First-principles data

When MoBa$_2$O$_5$ in #33 is calculated with r²SCAN, the phonon cut-off frequency ν$_{max}$ is 833 cm⁻¹, the zone-center wavenumber ν$_{LO}$ of the highest longitudinal mode is 833 cm⁻¹, the phonon band center is 305 cm⁻¹, the first-moment Debye temperature is 586 K, the widest gap in the phonon density of states is 54 cm⁻¹ and the zero-point energy is 56.8 meV/atom. We ran r²SCAN on Hf3Ni20B6 in Fm-3m and found that its phonon cut-off frequency ν$_{max}$ is 541 cm⁻¹, its phonon band center is 262 cm⁻¹, its first-moment Debye temperature is 502 K, its widest gap in the phonon density of states is 124 cm⁻¹, its zero-point energy is 48.7 meV/atom and its mass-specific isochoric heat capacity at 298 K is 0.350 J g⁻¹ K⁻¹. We ran r²SCAN on BaSrMg2F8 in I-4 and found that its phonon cut-off frequency ν$_{max}$ is 599 cm⁻¹, its zone-center wavenumber ν$_{LO}$ of the highest longitudinal mode is 599 cm⁻¹, its phonon band center is 249 cm⁻¹, its first-moment Debye temperature is 477 K, its widest gap in the phonon density of states is 100 cm⁻¹ and its zero-point energy is 46.3 meV/atom. We ran r2SCAN+rVV10 on LiC$_5$H$_3$O$_4$N$_2$·H$_2$O in #1 and found that its phonon cut-off frequency ν$_{max}$ is 3571 cm⁻¹, its zone-center wavenumber ν$_{LO}$ of the highest longitudinal mode is 3571 cm⁻¹, its phonon band center is 977 cm⁻¹, its first-moment Debye temperature is 1875 K, its widest gap in the phonon density of states is 1326 cm⁻¹ and its zero-point energy is 181.8 meV/atom. We ran r²SCAN on AlTlSiO$_4$ in #62 and found that its phonon cut-off frequency ν$_{max}$ is 1196 cm⁻¹, its zone-center wavenumber ν$_{LO}$ of the highest longitudinal mode is 1196 cm⁻¹, its phonon band center is 439 cm⁻¹, its first-moment Debye temperature is 843 K, its widest gap in the phonon density of states is 137 cm⁻¹ and its zero-point energy is 81.7 meV/atom. We ran r²SCAN on Hf2ZrNi4As4 in Pm (remark: may be too low, without LO-TO splitting) and found that its phonon cut-off frequency ν$_{max}$ is 294 cm⁻¹. When CaSrTe$_2$ in #166 is calculated with r2SCAN+rVV10, the phonon cut-off frequency ν$_{max}$ is 217 cm⁻¹, the zone-center wavenumber ν$_{LO}$ of the highest longitudinal mode is 217 cm⁻¹, the phonon band center is 112 cm⁻¹, the first-moment Debye temperature is 215 K, the widest gap in the phonon density of states is 0 cm⁻¹ and the zero-point energy is 20.8 meV/atom. When Zn$_6$Pr$_2$Ge$_3$ in #189 is calculated with r²SCAN, the phonon cut-off frequency ν$_{max}$ is 250 cm⁻¹, the phonon band center is 137 cm⁻¹, the first-moment Debye temperature is 264 K, the widest gap in the phonon density of states is 16 cm⁻¹, the zero-point energy is 25.5 meV/atom and the mass-specific isochoric heat capacity at 298 K is 0.295 J g⁻¹ K⁻¹. When LiCsCl$_2$ in #15 is calculated with r2SCAN+rVV10, the phonon cut-off frequency ν$_{max}$ is 437 cm⁻¹, the zone-center wavenumber ν$_{LO}$ of the highest longitudinal mode is 437 cm⁻¹, the phonon band center is 168 cm⁻¹, the first-moment Debye temperature is 322 K, the widest gap in the phonon density of states is 109 cm⁻¹ and the zero-point energy is 31.2 meV/atom. We ran r²SCAN on UBa$_2$Na$_2$O$_2$S$_4$ in #2 and found that its phonon cut-off frequency ν$_{max}$ is 731 cm⁻¹, its zone-center wavenumber ν$_{LO}$ of the highest longitudinal mode is 724 cm⁻¹, its phonon band center is 197 cm⁻¹, its first-moment Debye temperature is 378 K, its widest gap in the phonon density of states is 281 cm⁻¹ and its zero-point energy is 36.7 meV/atom. When CuP4Se4I in Cmce is calculated with r2SCAN+rVV10, the phonon cut-off frequency ν$_{max}$ is 447 cm⁻¹, the phonon band center is 201 cm⁻¹, the first-moment Debye temperature is 387 K, the widest gap in the phonon density of states is 57 cm⁻¹, the zero-point energy is 37.5 meV/atom and the mass-specific isochoric heat capacity at 298 K is 0.356 J g⁻¹ K⁻¹. When TaIrBa$_2$O$_6$ in #225 is calculated with r²SCAN, the phonon cut-off frequency ν$_{max}$ is 807 cm⁻¹, the phonon band center is 317 cm⁻¹, the first-moment Debye temperature is 609 K, the widest gap in the phonon density of states is 122 cm⁻¹, the zero-point energy is 59.0 meV/atom and the mass-specific isochoric heat capacity at 298 K is 0.269 J g⁻¹ K⁻¹. When Co$_3$Fe$_2$Mn in #123 is calculated with r²SCAN, the phonon cut-off frequency ν$_{max}$ is 329 cm⁻¹, the phonon band center is 236 cm⁻¹, the first-moment Debye temperature is 452 K, the widest gap in the phonon density of states is 0 cm⁻¹, the zero-point energy is 43.9 meV/atom and the mass-specific isochoric heat capacity at 298 K is 0.390 J g⁻¹ K⁻¹. When MoO$_8$P$_2$ in #12 is calculated with r2SCAN+rVV10, the phonon cut-off frequency ν$_{max}$ is 1363 cm⁻¹, the zone-center wavenumber ν$_{LO}$ of the highest longitudinal mode is 1362 cm⁻¹, the phonon band center is 516 cm⁻¹, the first-moment Debye temperature is 989 K, the widest gap in the phonon density of states is 103 cm⁻¹ and the zero-point energy is 95.9 meV/atom. When AlPt$_2$Zr$_2$Sb in #122 is calculated with r²SCAN, the phonon cut-off frequency ν$_{max}$ is 307 cm⁻¹, the phonon band center is 171 cm⁻¹, the first-moment Debye temperature is 328 K, the widest gap in the phonon density of states is 40 cm⁻¹, the zero-point energy is 31.8 meV/atom and the mass-specific isochoric heat capacity at 298 K is 0.195 J g⁻¹ K⁻¹. We ran r²SCAN on Sr$_2$IrO$_8$H$_8$ in #14 and found that its phonon cut-off frequency ν$_{max}$ is 3762 cm⁻¹, its phonon band center is 897 cm⁻¹, its first-moment Debye temperature is 1721 K, its widest gap in the phonon density of states is 1614 cm⁻¹, its zero-point energy is 166.8 meV/atom and its mass-specific isochoric heat capacity at 298 K is 0.539 J g⁻¹ K⁻¹. We ran r2SCAN+U on NiMnFeO4 in Imma (remark: has imaginary modes; may be too low, without LO-TO splitting) and found that its phonon cut-off frequency ν$_{max}$ is 699 cm⁻¹. When C$_4$H$_7$NO$_4$ in #4 is calculated with r2SCAN+rVV10, the phonon cut-off frequency ν$_{max}$ is 3185 cm⁻¹, the zone-center wavenumber ν$_{LO}$ of the highest longitudinal mode is 3185 cm⁻¹, the phonon band center is 1154 cm⁻¹, the first-moment Debye temperature is 2214 K, the widest gap in the phonon density of states is 718 cm⁻¹ and the zero-point energy is 214.6 meV/atom. When Fe$_2$CuAgO$_4$ in #187 is calculated with r2SCAN+U, the phonon cut-off frequency ν$_{max}$ is 710 cm⁻¹, the phonon band center is 317 cm⁻¹, the first-moment Debye temperature is 608 K, the widest gap in the phonon density of states is 11 cm⁻¹, the zero-point energy is 58.9 meV/atom and the mass-specific isochoric heat capacity at 298 K is 0.460 J g⁻¹ K⁻¹. We ran r²SCAN on Ag2RhF8 in C2/m (remark: has imaginary modes; may be too low, without LO-TO splitting) and found that its phonon cut-off frequency ν$_{max}$ is 603 cm⁻¹. When Mg4CdS5 in P3m1 is calculated with r²SCAN, the phonon cut-off frequency ν$_{max}$ is 423 cm⁻¹, the zone-center wavenumber ν$_{LO}$ of the highest longitudinal mode is 423 cm⁻¹, the phonon band center is 232 cm⁻¹, the first-moment Debye temperature is 445 K, the widest gap in the phonon density of states is 0 cm⁻¹ and the zero-point energy is 43.1 meV/atom. We ran r²SCAN on Ga$_2$CoS$_4$ in #121 and found that its phonon cut-off frequency ν$_{max}$ is 390 cm⁻¹, its zone-center wavenumber ν$_{LO}$ of the highest longitudinal mode is 387 cm⁻¹, its phonon band center is 231 cm⁻¹, its first-moment Debye temperature is 444 K, its widest gap in the phonon density of states is 33 cm⁻¹ and its zero-point energy is 43.0 meV/atom. When CoCaF$_5$ in #15 is calculated with r2SCAN+U, the phonon cut-off frequency ν$_{max}$ is 688 cm⁻¹ and the zone-center wavenumber ν$_{LO}$ of the highest longitudinal mode is 688 cm⁻¹. We ran r²SCAN on delafossite CuLaO$_2$ and found that its phonon cut-off frequency ν$_{max}$ is 709 cm⁻¹, its zone-center wavenumber ν$_{LO}$ of the highest longitudinal mode is 700 cm⁻¹, its phonon band center is 268 cm⁻¹, its first-moment Debye temperature is 515 K, its widest gap in the phonon density of states is 160 cm⁻¹ and its zero-point energy is 49.9 meV/atom. When CdAg$_2$SiTe$_2$Se$_2$ in #42 is calculated with r2SCAN+rVV10, the phonon cut-off frequency ν$_{max}$ is 390 cm⁻¹, the zone-center wavenumber ν$_{LO}$ of the highest longitudinal mode is 390 cm⁻¹, the phonon band center is 136 cm⁻¹, the first-moment Debye temperature is 261 K, the widest gap in the phonon density of states is 149 cm⁻¹ and the zero-point energy is 25.3 meV/atom. When VMn$_2$O$_6$ in #136 is calculated with r2SCAN+U (remark: may be too low, without LO-TO splitting), the phonon cut-off frequency ν$_{max}$ is 757 cm⁻¹. When Ca4As2S in I-42d is calculated with r²SCAN, the phonon cut-off frequency ν$_{max}$ is 279 cm⁻¹, the zone-center wavenumber ν$_{LO}$ of the highest longitudinal mode is 279 cm⁻¹, the phonon band center is 162 cm⁻¹, the first-moment Debye temperature is 311 K, the widest gap in the phonon density of states is 0 cm⁻¹ and the zero-point energy is 30.1 meV/atom. We ran r2SCAN+rVV10 on SnBa$_2$S$_4$ in #14 and found that its phonon cut-off frequency ν$_{max}$ is 386 cm⁻¹, its zone-center wavenumber ν$_{LO}$ of the highest longitudinal mode is 383 cm⁻¹, its phonon band center is 164 cm⁻¹, its first-moment Debye temperature is 314 K, its widest gap in the phonon density of states is 92 cm⁻¹ and its zero-point energy is 30.5 meV/atom. We ran r2SCAN+rVV10 on CaHI in #129 and found that its phonon cut-off frequency ν$_{max}$ is 1062 cm⁻¹, its zone-center wavenumber ν$_{LO}$ of the highest longitudinal mode is 1062 cm⁻¹, its phonon band center is 382 cm⁻¹, its first-moment Debye temperature is 734 K, its widest gap in the phonon density of states is 553 cm⁻¹ and its zero-point energy is 71.1 meV/atom. We ran r2SCAN+U on Zr$_3$FeF$_{15}$ in #167 and found that its phonon cut-off frequency ν$_{max}$ is 654 cm⁻¹, its phonon band center is 300 cm⁻¹, its first-moment Debye temperature is 575 K, its widest gap in the phonon density of states is 49 cm⁻¹, its zero-point energy is 55.8 meV/atom and its mass-specific isochoric heat capacity at 298 K is 0.637 J g⁻¹ K⁻¹. We ran r²SCAN on Nb3Ir in Pm-3n and found that its phonon cut-off frequency ν$_{max}$ is 309 cm⁻¹, its phonon band center is 166 cm⁻¹, its first-moment Debye temperature is 319 K, its widest gap in the phonon density of states is 0 cm⁻¹, its zero-point energy is 30.9 meV/atom and its mass-specific isochoric heat capacity at 298 K is 0.200 J g⁻¹ K⁻¹. As measured, it has a Debye temperature of 377 K (A15). We ran r²SCAN on clinopyroxene MgCaGe$_2$O$_6$ and found that its phonon cut-off frequency ν$_{max}$ is 904 cm⁻¹, its zone-center wavenumber ν$_{LO}$ of the highest longitudinal mode is 886 cm⁻¹, its phonon band center is 396 cm⁻¹, its first-moment Debye temperature is 759 K, its widest gap in the phonon density of states is 159 cm⁻¹ and its zero-point energy is 73.6 meV/atom.